Calculated properties

Within rev-vdW-DF2, solid Ga2(C8H15N2)2(Me)4 (C8H15N2 has SMILES CC(C)(C)N=C1CCC[N-]1) (hypothetical molecular crystal, P21/c, primitive cell containing 4 f.u., structure prototype: the Al analog) is found to have a D_calc of 1.390 g/cm3 and a length of the crystallographic unique axis of 17.907 Å.
Within rev-vdW-DF2, CH₃NH₂* dissociation to CH₃NH* + H* over Si-terminated TiSi(210) (lattice constants b < c < a) is found to have a nitrogen-hydrogen distance in the activated complex (bond being broken) of 1.54 Å, a transition-state imaginary-mode wavenumber with immobile slab atoms, sign dropped of 880 cm-1, a q_Bader(ads) at the TS of -0.54 e and a zero-point energy contribution to the forward activation barrier of -0.23 eV.